DFT results

In experiments on PbSe (Fm-3m), a = 6.117 Å (cubic).
Task: estimate the LDA result for B1 lead selenide.
Answer: lattice constant a 6.031 Å